Compound; Symmetry; Theory; Result
FeOCl; P2/c; LDA+U; maximum local spin moment 4.007 Bohr magnetons
NbHfRu4Si4; P4/mmm; PET-OMat-S (machine-learned potential); cell volume per atom 15.3 Å³ per atom